## Cu$_2$InAlTe$_4$ (space group I-4, No. 82)
a fit to the RPA's screening (on r2SCAN's bands) results
screening parameter μ: 1.17 Å⁻¹

## NaGaO$_2$ (space group Pnma, No. 62)
a fit to the RPA's screening (on r2SCAN's bands) results
screening parameter μ: 1.35 Å⁻¹

## Ba13Hg2Te13 (space group I4/mmm)
a fit to the RPA's screening (on r2SCAN's bands) results
screening parameter μ: 1.13 Å⁻¹

## CuAlTe$_2$ (space group P-4m2, No. 115)
a fit to the RPA's screening (on r2SCAN's bands) results
screening parameter μ: 1.18 Å⁻¹

## alpha-Sr$_2$V$_2$O$_7$ (space group P-1, No. 2)
a fit to the RPA's screening (on r2SCAN's bands) results
screening parameter μ: 1.36 Å⁻¹

## Zn2Sn5P8 (space group P-42m)
a fit to the RPA's screening (on r2SCAN's bands) results
screening parameter μ: 1.21 Å⁻¹

## CaBAsO$_5$ (space group P2$_1$/c, No. 14)
a fit to the RPA's screening (on r2SCAN's bands) results
screening parameter μ: 1.44 Å⁻¹

## RbTh$_2$(AsO$_4$)$_3$ (space group C2/c, No. 15)
a fit to the RPA's screening (on r2SCAN's bands) results
screening parameter μ: 1.36 Å⁻¹

## HgZnSi$_2$As$_4$ (space group I-4, No. 82)
a fit to the RPA's screening (on r2SCAN's bands) results
screening parameter μ: 1.21 Å⁻¹

## CdInAsTe (space group Pmn21)
a fit to the RPA's screening (on r2SCAN's bands) results
screening parameter μ: 1.13 Å⁻¹

## zinc-blende ZnSe (space group F-43m)
a fit to the RPA's screening (on r2SCAN's bands) results
screening parameter μ: 1.23 Å⁻¹

## ScInAl$_2$O$_6$ (space group P-3m1, No. 164)
a fit to the RPA's screening (on r2SCAN's bands) results
screening parameter μ: 1.46 Å⁻¹

## Pb$_2$Bi$_2$Cu$_2$O$_4$TeSe (space group Pmma, No. 51)
a fit to the RPA's screening (on r2SCAN's bands) results
screening parameter μ: 1.27 Å⁻¹

## K$_{16}$Cd$_8$Te$_{15}$ (space group P1, No. 1)
a fit to the RPA's screening (on r2SCAN's bands) results
screening parameter μ: 1.09 Å⁻¹

## bismite (Bi$_2$O$_3$)
a fit to the RPA's screening (on r2SCAN's bands) results
screening parameter μ: 1.29 Å⁻¹

## Rb$_4$Sr$_2$ZrNbO$_7$N (space group P1, No. 1)
a fit to the RPA's screening (on r2SCAN's bands) results
screening parameter μ: 1.37 Å⁻¹

## CaY$_2$Te$_4$ (space group R-3m, No. 166)
a fit to the RPA's screening (on r2SCAN's bands) results
screening parameter μ: 1.18 Å⁻¹

## CaSiAs2 (space group I-42d)
a fit to the RPA's screening (on r2SCAN's bands) results
screening parameter μ: 1.20 Å⁻¹

## zinc-blende CdTe (space group F-43m)
a fit to the RPA's screening (on r2SCAN's bands) results
screening parameter μ: 1.13 Å⁻¹

## RaHfSe$_3$ (space group Pnma, No. 62)
a fit to the RPA's screening (on r2SCAN's bands) results
screening parameter μ: 1.20 Å⁻¹

## CsHgCl$_3$ (space group P3$_2$, No. 145)
a fit to the RPA's screening (on r2SCAN's bands) results
screening parameter μ: 1.21 Å⁻¹

## monoclinic Y$_2$O$_3$ (space group C2/m, No. 12)
a fit to the RPA's screening (on r2SCAN's bands) results
screening parameter μ: 1.43 Å⁻¹

## Tl$_2$CuAsO$_4$ (space group P2$_1$, No. 4)
a fit to the RPA's screening (on r2SCAN's bands) results
screening parameter μ: 1.25 Å⁻¹

## BaZrO$_3$ (space group Imma, No. 74)
a fit to the RPA's screening (on r2SCAN's bands) results
screening parameter μ: 1.42 Å⁻¹